* CaPdAs2 (Cmcm), (001) surface, 9.3 Å film: r²SCAN ⟨d_NN⟩ 2.610 Å, slab thickness between the outermost nuclei 7.315 Å, smallest interatomic separation 2.426 Å
* monoclinic Ti2Sn3S4Se6 (Cm), sheet, layer count 2: r²SCAN+D3(BJ) ⟨d_NN⟩ 2.544 Å, distance between the outermost atomic planes 9.361 Å, average interlayer distance d 6.072 Å
* trigonal BaZrNb2O8 (P-3m1), (10-10) slab, thickness t = 5.1 Å: HSE06 ⟨d_NN⟩ 1.877 Å, slab thickness between the outermost nuclei 6.967 Å, smallest interatomic separation 1.689 Å
* orthorhombic Sc3Ir2Co (Cmmm), (010) slab, thickness t = 20.1 Å: r²SCAN ⟨d_NN⟩ 2.723 Å, slab thickness between the outermost nuclei 18.13 Å, smallest interatomic separation 2.652 Å
* Pt2ZnGa2, (100) film, thickness: approx. 14 Å, indexing: ordered cell, substitution: Sn for outermost Ga: PBEsol ⟨d_NN⟩ 2.540 Å, distance between the outermost atomic planes 13.29 Å, separation between a replacement atom and the closest atom in the rest of the thin film 2.774 Å
* tetragonal Fe2ZnAl (I-4m2), (100) slab, thickness t = 7.2 Å: r²SCAN ⟨d_NN⟩ 2.566 Å, slab thickness between the outermost nuclei 5.615 Å, smallest interatomic separation 2.514 Å
* tetragonal V5Al3 (I4/mmm), (100) slab, thickness t = 7.3 Å: r²SCAN ⟨d_NN⟩ 2.546 Å, slab thickness between the outermost nuclei 5.781 Å, smallest interatomic separation 2.461 Å
* tetragonal Ti2NbAl5 (I4/mmm), (100) slab, thickness t = 3.9 Å: r²SCAN ⟨d_NN⟩ 2.725 Å, slab thickness between the outermost nuclei 2.010 Å, smallest interatomic separation 2.698 Å
* tysonite-type BiF3, (0001) slab, thickness t = 10.7 Å: HSE06 ⟨d_NN⟩ 2.324 Å, slab thickness between the outermost nuclei 9.382 Å, smallest interatomic separation 2.261 Å
* CaRhZn (Pnma), (010) surface, 8.7 Å film: r²SCAN ⟨d_NN⟩ 2.609 Å, slab thickness between the outermost nuclei 6.745 Å, smallest interatomic separation 2.416 Å
* BeZnSe2 (Pmc21), (010) surface, 19.8 Å film: HSE06 ⟨d_NN⟩ 2.289 Å, slab thickness between the outermost nuclei 17.90 Å, smallest interatomic separation 2.228 Å
* orthorhombic Sc2CuSe (Cmcm), (001) slab, thickness t = 11.6 Å: r²SCAN ⟨d_NN⟩ 2.629 Å, slab thickness between the outermost nuclei 9.963 Å, smallest interatomic separation 2.517 Å
* HfPd2P2 (P-3m1), (11-20) surface, 3.9 Å film: r²SCAN ⟨d_NN⟩ 2.378 Å, slab thickness between the outermost nuclei 2.110 Å, smallest interatomic separation 2.335 Å
* CaMgPd, (100) film, ≈14 Å thick, Mg → Cd substitution at the outermost Mg sites: PBEsol ⟨d_NN⟩ 2.795 Å, distance between the outermost atomic planes 13.72 Å, separation between a replacement atom and the closest atom in the rest of the thin film 2.687 Å
* HfSi2, (0001) film, ≈11 Å thick, Hf → Nb substitution at the outermost Hf sites: PBEsol ⟨d_NN⟩ 2.581 Å, distance between the outermost atomic planes 8.951 Å, separation between a replacement atom and the closest atom in the rest of the thin film 2.558 Å
* Y2IrNi (Amm2), (010) surface, 11.6 Å film: r²SCAN ⟨d_NN⟩ 2.650 Å, slab thickness between the outermost nuclei 9.738 Å, smallest interatomic separation 2.395 Å
* tetragonal Sc5Co4Pd (P4/mmm), (110) slab, thickness t = 6.5 Å: r²SCAN ⟨d_NN⟩ 2.628 Å, slab thickness between the outermost nuclei 4.606 Å, smallest interatomic separation 2.509 Å
* tetragonal CeCuOS (P4/nmm), (100) slab, thickness t = 5.8 Å: PBEsol ⟨d_NN⟩ 2.235 Å, slab thickness between the outermost nuclei 4.038 Å, smallest interatomic separation 2.201 Å
* LaRh2P2 (P4/nmm), (100) surface, 8.3 Å film: r²SCAN ⟨d_NN⟩ 2.460 Å, slab thickness between the outermost nuclei 6.729 Å, smallest interatomic separation 2.283 Å
* MoIr, (110) film, ≈10-Å-thick layer, film plane {100} in the underlying cubic frame, outermost Ir exchanged for Rh: PBEsol ⟨d_NN⟩ 2.643 Å, distance between the outermost atomic planes 7.560 Å, separation between a replacement atom and the closest atom in the rest of the thin film 2.643 Å
* IrSF (P3m1), sheet, 2 layers: r²SCAN+D3(BJ) ⟨d_NN⟩ 2.247 Å, distance between the outermost atomic planes 7.069 Å, average interlayer distance d 4.765 Å
* monoclinic FrCuAs (C2/m), (010) slab, thickness t = 8.3 Å: r²SCAN ⟨d_NN⟩ 2.701 Å, slab thickness between the outermost nuclei 6.660 Å, smallest interatomic separation 2.217 Å
* tetragonal Ti3CN2 (P4/nmm), (100) slab, thickness t = 6.0 Å: r²SCAN ⟨d_NN⟩ 2.006 Å, slab thickness between the outermost nuclei 4.558 Å, smallest interatomic separation 1.967 Å
* YRuRhSn (F-43m), (110) surface, 4.6 Å film: r²SCAN ⟨d_NN⟩ 2.724 Å, slab thickness between the outermost nuclei 2.872 Å, smallest interatomic separation 2.712 Å
* Au2In, (101) film, ≈9 Å thick, In → Sn substitution at the outermost In sites: PBEsol ⟨d_NN⟩ 2.752 Å, distance between the outermost atomic planes 7.626 Å, separation between a replacement atom and the closest atom in the rest of the thin film 2.743 Å
* α-RuP4, (010) slab, thickness t = 9.3 Å: HSE06 ⟨d_NN⟩ 2.223 Å, slab thickness between the outermost nuclei 8.861 Å, smallest interatomic separation 2.155 Å
* RuCoNi2 (R-3m), (10-10) surface, 4.4 Å film: PBEsol ⟨d_NN⟩ 2.385 Å, slab thickness between the outermost nuclei 3.361 Å, smallest interatomic separation 2.324 Å
* trigonal HfV3In2C2 (P3m1), (11-20) slab, thickness t = 7.6 Å: r²SCAN ⟨d_NN⟩ 2.215 Å, slab thickness between the outermost nuclei 6.519 Å, smallest interatomic separation 1.904 Å
* trigonal BaRuV2O8 (P-3m1), (10-10) slab, thickness t = 14.3 Å: r²SCAN ⟨d_NN⟩ 1.786 Å, slab thickness between the outermost nuclei 12.49 Å, smallest interatomic separation 1.628 Å
* La4YSn3 (I4/mcm), (100) surface, 12.4 Å film: r²SCAN ⟨d_NN⟩ 3.209 Å, slab thickness between the outermost nuclei 11.39 Å, smallest interatomic separation 3.112 Å
* orthorhombic Ti5C4O (Immm), (001) slab, thickness t = 22.8 Å: r²SCAN ⟨d_NN⟩ 2.088 Å, slab thickness between the outermost nuclei 21.29 Å, smallest interatomic separation 1.995 Å
* InGaAsSb (P2221), (110) surface, 8.6 Å film: r²SCAN ⟨d_NN⟩ 2.556 Å, slab thickness between the outermost nuclei 7.445 Å, smallest interatomic separation 2.452 Å